Calculated properties

According to DFT-r2SCAN, an interfacial O vacancy in La-doped HfO₂/SiO₂ on Si(001) (1.0 Å into the amorphous HfO2 from interface 2, the first interface of SiO2 with HfO2, total charge +1, reaction: H in the O vacancy → the vacancy + H on a nearby anion) (remark: one path at one site in one model; only H's modes are counted; not checked against measurements) has a zero-point energy correction to the forward activation energy, with hydrogen of -0.084 eV, a ΔZPE of the forward barrier for D of -0.059 eV, a ZPE(transition state) − ZPE(final state) for hydrogen of -0.145 eV, a zero-point contribution to the barrier of the back reaction with deuterium of -0.102 eV, a reaction ZPE change, products minus reactants, with ¹H of 0.061 eV and a ΔE_ZPE (reaction, D) of 0.043 eV.
At the DFT-r2SCAN level, a Si dangling bond (backed by three O) near the interface of SiO2 on Si(110) (4.3 Å into the amorphous SiO2 from interface 2, total charge 0, reaction: Si-H + H′2 → Si-H′ + HH′) (remark: one path at one site in one model; only H's modes are counted; the same calculation in HSE06 missed its lab check) shows a zero-point energy correction to the forward activation energy, with hydrogen of 0.018 eV, a ΔZPE of the forward barrier for D of 0.013 eV, a ZPE(transition state) − ZPE(final state) for hydrogen of 0.017 eV, a zero-point contribution to the barrier of the back reaction with deuterium of 0.012 eV, a reaction ZPE change, products minus reactants, with ¹H of 0.001 eV and a ΔE_ZPE (reaction, D) of 0.001 eV.
According to DFT-r2SCAN, a near-interface Ge dangling bond with three Ge–Si back bonds in the SiO₂/unstrained Si₀.₇₅Ge₀.₂₅(001) system (0.5 Å into the Si0.75Ge0.25 from interface 2, total charge 0, reaction: Ge• + H2O → Ge-OH + H) (remark: one path at one site in one model; the released atom ends up bonded, not free; an end point may not be fully relaxed; the products have a lower arrangement; only H's modes are counted; not checked against measurements) has a zero-point energy correction to the forward activation energy, with hydrogen of -0.216 eV, a ΔZPE of the forward barrier for D of -0.153 eV, a ZPE(transition state) − ZPE(final state) for hydrogen of -0.068 eV, a zero-point contribution to the barrier of the back reaction with deuterium of -0.048 eV, a reaction ZPE change, products minus reactants, with ¹H of -0.148 eV and a ΔE_ZPE (reaction, D) of -0.105 eV.
At the DFT-r2SCAN level, model 2 of the a-HfO₂/a-SiO₂ interface with a nearby oxygen vacancy (1.0 Å into the amorphous HfO2 from interface 1, total charge +2, reaction: H in the O vacancy + H on a nearby anion → the vacancy + H2) (remark: one path at one site in one model; the reactants have a lower arrangement; only H's modes are counted; not checked against measurements) shows a zero-point energy correction to the forward activation energy, with hydrogen of -0.111 eV, a ΔZPE of the forward barrier for D of -0.078 eV, a ZPE(transition state) − ZPE(final state) for hydrogen of -0.056 eV, a zero-point contribution to the barrier of the back reaction with deuterium of -0.040 eV, a reaction ZPE change, products minus reactants, with ¹H of -0.055 eV and a ΔE_ZPE (reaction, D) of -0.039 eV.
According to DFT-r2SCAN, a C_3≡Si• defect near the interface of SiO₂ on the polar faces of 4H-SiC (0.8 Å into the 4H-SiC from interface 1, the Si face, (0001), of 4H-SiC against SiO2, total charge -1, reaction: Si-H → bare Si + H in a nearby bond) (remark: one path at one site in one model; more than one step, with one saddle converged; only H's modes are counted; the same calculation in HSE06 missed its lab check) has a zero-point energy correction to the forward activation energy, with hydrogen of -0.088 eV, a ΔZPE of the forward barrier for D of -0.062 eV, a ZPE(transition state) − ZPE(final state) for hydrogen of -0.077 eV, a zero-point contribution to the barrier of the back reaction with deuterium of -0.055 eV, a reaction ZPE change, products minus reactants, with ¹H of -0.010 eV and a ΔE_ZPE (reaction, D) of -0.007 eV.